First-principles data

At the r2SCAN meta-GGA level, TiCrTa2O8 (Imm2) shows a volume of 11.1 Å³/atom.
According to DFT (PBEsol), InAlGa2O6 (Cm) has a density of 5.652 g/cm³, a mean distance to the nearest neighbour of 1.881 Å, a lattice constant a of 12.42 Å, a lattice constant b of 3.097 Å, a lattice constant c of 5.921 Å and a β of the conventional cell of 103.3 °.